Formula, Space group, Functional, Result
TbNb6Sn6, P6/mmm, DFT (r2SCAN), nearest neighbours (Nb–Nb) 2.89 Å; nearest neighbours (Nb–Sn) 2.92 Å; nearest neighbours (Tb–Sn) 3.13 Å
Sr2Zn2Ga, C2/m, DFT (r2SCAN), hydrostatic bulk modulus 32.0 GPa
intermetallic Lu5Ir2, C2/c, DFT (r2SCAN), unscreened plasma energy of free electrons 1.92 eV; least unscreened plasma energy over polarisations 1.60 eV; lowest plasmon 13.77 eV; sunlight absorbed by an opaque piece 47 %; daylight through a 10 nm film 31 %; width of hyperbolic range 0.00 eV
Y3CTe2, C2/c, r2SCAN+rVV10, nearest neighbours (Y–C) 2.48 Å; nearest neighbours (Y–Te) 3.04 Å
Rb3YSb2O6, P-3m1, DFT (r2SCAN), mean Bader basin volume (Rb) 25.1 Å³; mean Bader basin volume (Y) 12.6 Å³; mean Bader basin volume (Sb) 27.4 Å³; mean Bader basin volume (O) 16.6 Å³
rubidium sodium indium bromide (Rb2Na3InBr6), C2/m, r2SCAN+rVV10 shifted to the HSE06 gap, refractive index at long wavelengths 1.80; electronic permittivity 3.23; refractive index at 589 nm 1.85; birefringence at long wavelengths 0.030; birefringence at 589 nm 0.033; Abbe number 19
titanium gold gallium nitride (Ti4AuGaN2), P-6m2, DFT (r2SCAN), interband ε2 (3 eV) 14; interband ε2 (5 eV) 11
Ba3In4Bi2, C2/m, r2SCAN+rVV10, permittivity at 633 nm (ε1) 8.3; permittivity at 633 nm (ε2) 21